{"formula": "reaction NH3* + O* → NH2* + OH* on the Ru(0001) surface", "xc": "RPBE//rev-vdW-DF2", "transition-state energy relative to the separately adsorbed reactants [eV]": 1.13}
{"formula": "reaction of adsorbed cyclo[C(CHCH)CCHCHCHCH] with adsorbed O to adsorbed cyclo[C(CHCH)CCCHCHCH] and OH on Mo(321)", "xc": "rev-vdW-DF2", "remark": "this method missed its lab check", "transition-state energy relative to the separately adsorbed reactants [eV]": 1.05}
{"formula": "reaction RhCl(CO)2* + Si* → Rh(CO)2* + SiCl* on the Rh(111) surface", "xc": "r²SCAN+rVV10//rev-vdW-DF2", "remark": "the same calculation in rev-vdW-DF2 missed its lab check; the slab's lower magnetic state isn't used", "transition-state energy relative to the separately adsorbed reactants [eV]": 0.57}
{"formula": "reaction Ir(MeCp)(chd)* + O* → Ir(chd)* + cyclo[C(CH3)(O)CHCHCHCH]* on Ir(111)", "case": "chd: 1,3-cyclohexadiene", "xc": "optB88-vdW//rev-vdW-DF2", "remark": "the same calculation in rev-vdW-DF2 missed its lab check; the path may rise further; only an estimate, as no saddle converged", "transition-state energy relative to the separately adsorbed reactants [eV]": 0.64}